DFT results

Compound  System  Method  Remark  C-La distance in the product between the atoms that were meant to bond [Å]
(0001) LaF3 surface  ligand transfer F* + Al(CH3)3 → CH3* + AlF(CH3)2, which hands CH3 to a top La atom (originally bonded to 9 F), 1.33 nm² slab cell  r²SCAN+rVV10  the ligand ends on another atom  3.64